Calculated properties

Task: estimate the LAK on r²SCAN geometries result for an O atom (bonded to 2 In and 2 Zn; 3.72 Å from the defect) at interstitial H (charge +1; as a hydroxyl; nearest metals Ga at 2.4 Å, Zn at 2.5 Å, In at 2.9 Å, Zn at 2.9 Å and Zn at 3.0 Å) in low-density a-InGaZnO4 model with ρ = 5.24 g·cm⁻³ (remark: such values missed their lab check; a learned potential made the glass; includes a lasting rearrangement of the glass).
Answer: ¹⁷O C_Q 1.28 MHz

Task: estimate the r2SCAN result for an O atom (bonded to 4 In at 2.13 to 2.53 Å) in amorphous oxide of In and Ga in the atomic ratio 3:1 (quenched sample no. 1, free of defects) (remark: such values missed their lab check; a learned potential made the glass).
Answer: ¹⁷O C_Q 2.51 MHz and η (EFG) 0.80

Q: What does HSE06 on r²SCAN geometries give for an O atom (bonded to 3 In and 1 Zn; 3.60 Å from the defect) at interstitial H (charge +1; as a hydroxyl; nearest metals Zn at 2.6 Å, In at 2.7 Å, Zn at 2.8 Å, In at 2.9 Å and In at 3.2 Å) in amorphous In-Zn oxide (In:Zn = 5:1) (remark: such values missed their lab check; a learned potential made the glass)?
A: The ¹⁷O C_Q is 3.51 MHz.

Task: estimate the LAK on r²SCAN geometries result for an O atom (of a hydroxyl; neighbours In at 2.13 Å (which has 5 O), In at 2.21 Å (5 O), In at 2.47 Å (6 O); H at 1.006 Å; 1.01 Å from the defect) at an O vacancy holding two H (charge +2; as one H on metal and a hydroxyl; the missing O was bonded to 3 In; nearest metals In at 2.0 Å, In at 2.3 Å, In at 2.6 Å, In at 2.9 Å and In at 3.3 Å) in amorphous InGaZnO_x (In/Ga/Zn molar ratio 5/1/6) (remark: such values missed their lab check; a learned potential made the glass; the sign means little, as η is near 1).
Answer: ¹⁷O C_Q -4.12 MHz and η (EFG) 0.80

Task: estimate the r2SCAN result for an O atom (bonded to 4 In; 3.28 Å from the defect) at an O vacancy (charge +2; the missing O was bonded to 3 In and 1 Zn; nearest metals In at 2.1 Å, Zn at 2.5 Å, In at 2.6 Å, In at 2.6 Å and In at 3.5 Å) in amorphous oxide of In and Zn in the atomic ratio 1:1 (remark: such values missed their lab check; a learned potential made the glass; includes a lasting rearrangement of the glass).
Answer: ¹⁷O C_Q -2.45 MHz and η (EFG) 0.33

Q: What does LAK on r²SCAN geometries give for an O atom (bonded to 3 Ga; 2.98 Å from the defect) at an O vacancy holding one H (charge +1; as H on metal; the missing O was bonded to 2 Ga and 1 Zn; nearest metals Ga at 1.9 Å, Zn at 1.9 Å, Ga at 2.4 Å, Ga at 3.7 Å and Zn at 3.9 Å) in amorphous In-Ga-Zn oxide (In:Ga:Zn = 1:3:2) (remark: such values missed their lab check; a learned potential made the glass)?
A: The ¹⁷O C_Q is 5.72 MHz.

Task: estimate the LAK on r²SCAN geometries result for an O atom (bonded to 3 In and 1 Zn at 2.08 to 2.31 Å) in amorphous InGaZnO_x (In/Ga/Zn molar ratio 3/1/1) (quenched sample no. 4, free of defects) (remark: such values missed their lab check; a learned potential made the glass).
Answer: ¹⁷O C_Q 2.45 MHz

Task: estimate the LAK on r²SCAN geometries result for an O atom (bonded to 3 In at 2.05 to 2.09 Å) in am-In2O3 (quenched sample no. 4, free of defects) (remark: such values missed their lab check; a learned potential made the glass).
Answer: ¹⁷O C_Q 4.11 MHz

Task: estimate the LAK on r²SCAN geometries result for an O atom (bonded to 1 In, 1 Ga and 1 Zn; 3.59 Å from the defect) at interstitial H (charge +1; as a hydroxyl; nearest metals Zn at 2.4 Å, In at 2.7 Å, In at 2.7 Å, In at 2.7 Å and Ga at 3.4 Å) in amorphous InGaZnO_x (In/Ga/Zn molar ratio 3/1/2) (remark: such values missed their lab check; a learned potential made the glass).
Answer: ¹⁷O C_Q 4.70 MHz

Q: What does LAK on r²SCAN geometries give for an O atom (bonded to 1 In, 1 Ga and 1 Zn; 3.61 Å from the defect) at interstitial H (charge +1; as a hydroxyl; nearest metals In at 2.5 Å, In at 2.7 Å, Ga at 3.0 Å, In at 3.2 Å and In at 3.3 Å) in amorphous InGaZnO_x (In/Ga/Zn molar ratio 1/4/1) (remark: such values missed their lab check; a learned potential made the glass)?
A: The ¹⁷O C_Q is 4.21 MHz.

Q: What does HSE06 on r²SCAN geometries give for an O atom (bonded to 1 In and 2 Ga; to 3 Ga without the defect; 2.11 Å from the defect) at an O vacancy holding one H (charge +1; as H on metal; the missing O was bonded to 2 In and 1 Ga; nearest metals In at 1.8 Å, In at 2.0 Å, Ga at 2.8 Å, In at 3.6 Å and Ga at 3.7 Å) in amorphous oxide of In and Ga in the atomic ratio 1:1 (remark: such values missed their lab check; a learned potential made the glass; includes a lasting rearrangement of the glass)?
A: The ¹⁷O C_Q is 5.71 MHz.

Task: estimate the r²SCAN with semicore states result for an O atom (bonded to 3 Ga at 1.90 to 1.93 Å) (the higher in coupling of 2 such) in amorphous Ga2O3 (defect-free, quenched sample 2) (remark: such values missed their lab check; a learned potential made the glass).
Answer: ¹⁷O C_Q 6.48 MHz